{"compound": "Ta (tantalum metal)", "space_group": "Im-3m", "experiment": "bulk modulus 196 GPa (298 K)", "method": "PET-OMat-S (machine-learned potential)", "K0 [GPa]": 187}